Crystal, Space group, System, Theory, Remark, Result
NbV2W9, Immm, -, r²SCAN, -, distance from tungsten to the furthest atom in its first coordination sphere 3.207 Å
MoSi2W3, Fmm2, -, r²SCAN, -, distance from tungsten to the furthest atom in its first coordination sphere 3.183 Å
Mo3Te8W, Imm2, -, r2SCAN+rVV10, -, distance from tungsten to the furthest atom in its first coordination sphere 2.726 Å
AlO4W, Immm, at a pressure of 20 GPa, r²SCAN, "doubtful: the cells may differ in a second way, such as a distortion that only some of them made, so their differences needn't come from the stated change", distance from tungsten to the furthest atom in its first coordination sphere 2.030 Å; ΔV/V -7.373 %
MoW3S8, Imm2, -1% uniaxial strain along [100], r2SCAN+D3(BJ), -, distance from tungsten to the furthest atom in its first coordination sphere 2.408 Å; strain averaged over the two transverse directions 0.185 %
MoO12W3, Pmmm, -, r²SCAN, -, distance from tungsten to the furthest atom in its first coordination sphere 1.905 Å
NbSe5W, P21/m, +2.4% isotropic strain within the (100) plane, r2SCAN+rVV10, -, distance from tungsten to the furthest atom in its first coordination sphere 2.833 Å; lattice strain perpendicular to the (100) planes -2.315 %
Te8W5, C2/m, uniaxial strain ε = +0.75% along [001], r²SCAN, -, distance from tungsten to the furthest atom in its first coordination sphere 3.028 Å; strain averaged over the two transverse directions -0.163 %
TaW3, Immm, -, r²SCAN, -, distance from tungsten to the furthest atom in its first coordination sphere 2.799 Å
N5Ta2W3, Amm2, -, r²SCAN, -, distance from tungsten to the furthest atom in its first coordination sphere 2.221 Å
B4VW, Pmmm, uniaxial strain ε = +2% along [100], r²SCAN, -, distance from tungsten to the furthest atom in its first coordination sphere 2.367 Å; strain averaged over the two transverse directions -0.467 %
S6Sn2W, C2/m, uniaxial strain ε = -2% along [010], r2SCAN+rVV10, -, distance from tungsten to the furthest atom in its first coordination sphere 2.448 Å; strain averaged over the two transverse directions 0.331 %